Simulation summary

Crystal	Symmetry	System	Functional	Density of states within about 0.2 eV of the Fermi energy [states/eV per atom]	E$_{strain}$ [meV per atom]	Mean biaxial stress (tension positive) [GPa]
RuAl3	P63/mmc	+1% biaxial strain in the (11-20) plane	r2SCAN meta-GGA	0.241	2.639	2.800